First-principles data

| Compound | Symmetry | Theory | Remark | E_mix (ref. ZnS and BeS, both F-43m) [meV/atom] |
|---|---|---|---|---|
| BeZnS2 (beryllium zinc sulfide) | P-4m2 | LC-ωPBE | doubtful: it includes the strain energy of another functional's geometry | 33.19 |